Computed values

## CsCl-type RhHf
revPBE results
spin moment per Rh atom: 0.00 μ_B

## B2 RhY
BLYP results
spin moment per Rh atom: 0.00 μ_B

## Rh2Si in Pnma
rVV10 results
spin moment per Rh atom: 0.00 μ_B

## tetragonal Heusler SnFeRh2
revPBE results
spin moment per Rh atom: 0.40 μ_B
spin moment per Fe atom: 3.21 μ_B

## pyrite-type RhSe2
RPBE results
spin moment per Rh atom: 0.00 μ_B

## Heusler Rh2MnSn in Fm-3m
vdW-DF-cx results
spin moment per Rh atom: 0.00 μ_B
spin moment per Mn atom: 3.68 μ_B